First-principles data

Calculations on ordered Mg$_2$Sn$_{0.75}$Ge$_{0.25}$ (Pm$\bar{3}$m, No. 221) with revPBE yield a highest Γ-point phonon frequency of the simulation cell of 291.3 cm^-1 and a ΔH$_{mix}$ relative to Mg$_2$Ge (Fm$\bar{3}$m) and Mg$_2$Sn (Fm$\bar{3}$m) of 10.66 meV atom⁻¹.

Calculations on AlPb$_3$ (Pm$\bar{3}$m, No. 221) with GGA-PBEsol yield a highest Γ-point phonon frequency of the simulation cell of 102.6 cm^-1.

With LDA, we obtain for AlCu$_3$O$_6$Rh$_2$ (C2/m, No. 12) a highest Γ-point phonon frequency of the simulation cell of 718.5 cm^-1 and a ΔH$_{mix}$ relative to CuRhO$_2$ (R$\bar{3}$m) and CuAlO$_2$ (R$\bar{3}$m) of 0.329 meV atom⁻¹.

Calculations on Li8TeO3 (Pm-3m) with GGA-PBEsol yield a highest Γ-point phonon frequency of the simulation cell of 715.5 cm^-1.

Calculations on K5Na3O4 (P-43m) with GGA-PBE yield a highest Γ-point phonon frequency of the simulation cell of 333.6 cm^-1.

Calculations on Ba$_4$Cl$_5$F$_3$ (P$\bar{4}$3m, No. 215) with PET-OMAD-S (machine-learned potential) yield a highest Γ-point phonon frequency of the simulation cell of 214.1 cm^-1.

With GGA-PBEsol, we obtain for AlB$_3$P$_4$ (P$\bar{4}$3m, No. 215) a highest Γ-point phonon frequency of the simulation cell of 698.0 cm^-1 and a ΔH$_{mix}$ relative to BP (F$\bar{4}$3m) and AlP (F$\bar{4}$3m) of 258.6 meV atom⁻¹.

Calculations on Hf$_3$O$_8$Sn (Immm, No. 71) with PET-OMAD-S (machine-learned potential) yield a highest Γ-point phonon frequency of the simulation cell of 764.7 cm^-1 and a ΔH$_{mix}$ relative to SnO$_2$ (P42/mnm) and HfO$_2$ (P42/mnm) of 14.32 meV atom⁻¹.

Calculations on Sr2ClF3 (Pn-3m) with vdW-DF-C09 yield a highest Γ-point phonon frequency of the simulation cell of 312.2 cm^-1.

With GGA-PBEsol, we obtain for Cu (Fm-3m) a highest Γ-point phonon frequency of the simulation cell of 256.7 cm^-1, a ν (Hill average) of 0.340, a speed of sound (longitudinal, polycrystalline) of 5.124 km s⁻¹, an aggregate shear-wave velocity V$_S$ of 2.522 km s⁻¹ and a Debye temperature from elastic constants of 375.1 K. In the lab, it shows a Poisson's ratio of 0.35 (fcc, 293 K), a longitudinal speed of sound of 4.76 km/s (293 K, ultrasonic), a transverse speed of sound of 2.25 km/s (torsion wave in bar) and a Debye temperature of 343 K (calorimetric, low temperature).

With GGA-PBEsol, we obtain for zinc-blende CuCl (F-43m) a highest Γ-point phonon frequency of the simulation cell of 254.8 cm^-1, a ν (Hill average) of 0.423, a speed of sound (longitudinal, polycrystalline) of 4.148 km s⁻¹, an aggregate shear-wave velocity V$_S$ of 1.515 km s⁻¹ and a Debye temperature from elastic constants of 193.4 K. In the lab, it shows a Poisson's ratio of 0.396 (zincblende, Hill average from single-crystal stiffnesses, ultrasonic pulse), a longitudinal speed of sound of 3.512 km/s (zincblende, Hill average from single-crystal stiffnesses, ultrasonic pulse), a transverse speed of sound of 1.456 km/s (zincblende, Hill average from single-crystal stiffnesses, ultrasonic pulse) and a Debye temperature of 240 K (sphalerite, 300 K).

With GGA-PBEsol, we obtain for ordered Na$_{0.5}$Li$_{1.5}$O (Pn$\bar{3}$m, No. 224) a highest Γ-point phonon frequency of the simulation cell of 574.8 cm^-1, a VRH shear modulus G of 15.05 GPa, an E$_{Hill}$ of 42.16 GPa and a ν (Hill average) of 0.401.

Calculations on ordered K$_{1.75}$Na$_{0.25}$O (P$\bar{4}$3m, No. 215) with PET-OMAD-S (machine-learned potential) yield a highest Γ-point phonon frequency of the simulation cell of 299.0 cm^-1.

With GGA-PBEsol, we obtain for CsCl-type RuSi (Pm-3m) a highest Γ-point phonon frequency of the simulation cell of 326.0 cm^-1, a ν (Hill average) of 0.313, a speed of sound (longitudinal, polycrystalline) of 7.062 km s⁻¹, an aggregate shear-wave velocity V$_S$ of 3.686 km s⁻¹ and a Debye temperature from elastic constants of 531.4 K.

With GGA-PBEsol, we obtain for SrMgO2 (P4/mmm) a highest Γ-point phonon frequency of the simulation cell of 481.6 cm^-1.

With GGA-PBEsol, we obtain for ordered In$_{0.25}$Ga$_{0.75}$Sb (P$\bar{4}$3m, No. 215) a highest Γ-point phonon frequency of the simulation cell of 207.0 cm^-1 and a ΔH$_{mix}$ relative to GaSb (F$\bar{4}$3m) and InSb (F$\bar{4}$3m) of 12.84 meV atom⁻¹.